Calculated properties

HfO$_2$(-111) (monoclinic), bare then modified, O ⟶ 2 F at 0.8 nm⁻², recoil ejection of HfF from the surface, single trajectory, E$_{recoil}$ = 22.75 eV, HfF with its bridging ligands kicked collectively along the outward normal, 6 Hf–O + 2 F–Hf bonds to the surface, Hf depth 1.59 Å below the top atom, cell area 1.31 nm², 0 K, leaving fragment = kicked atoms + ligands still attached − any lost / r2SCAN molecular dynamics (remark: may be off, as the trajectory didn't conserve energy well) / rise of the departing fragment at 101.75 fs 3.52 Å / rise of the departing fragment at 127.65 fs 4.03 Å / rise of the departing fragment at 153.57 fs 4.51 Å / rise of the departing fragment at 183.97 fs 5.02 Å / rise of the departing fragment at 218.18 fs 5.51 Å / rise of the departing fragment at 256.99 fs 6.04 Å
a-InGaZnO$_4$ with each replaced O exchanged for 2 F, 0.9 per nm², starting from the bare surface, recoil ejection of GaF from the surface, kick along the outward normal to the group GaF as a whole with ligands that it shared with its neighbours, which has 3 Ga-O, 1 Ga-F and 1 F-In bonds to the surface and whose Ga lies 1.48 Å below the highest atom, 1.16 nm² cell at 0 K, one trajectory after a recoil of 17.18 eV, the departing fragment being the kicked atoms with any ligands that hung on them, less any that have broken away / r2SCAN molecular dynamics (remark: a learned potential made the glass) / rise of the departing fragment at 82.48 fs 3.52 Å / rise of the departing fragment at 103.62 fs 4.03 Å / rise of the departing fragment at 126.56 fs 4.52 Å / rise of the departing fragment at 158.11 fs 5.05 Å / rise of the departing fragment at 191.11 fs 5.53 Å / rise of the departing fragment at 224.11 fs 6.02 Å
reconstructed a-SiO$_2$ surface with OH, further modified with 2.8 HCl per nm², recoil ejection of Cl from the surface, kick along the outward normal to the Cl atom, which has no covalent bonds to the surface and lies 0.25 Å below the highest atom, 1.45 nm² cell at 0 K, one trajectory after a recoil of 1.915 eV, the departing fragment being the kicked atoms with any ligands that hung on them, less any that have broken away / r2SCAN molecular dynamics (remark: may be off, as the trajectory didn't conserve energy well; a learned potential made the glass) / rise of the departing fragment at 185.8 fs 3.50 Å / rise of the departing fragment at 233.8 fs 4.01 Å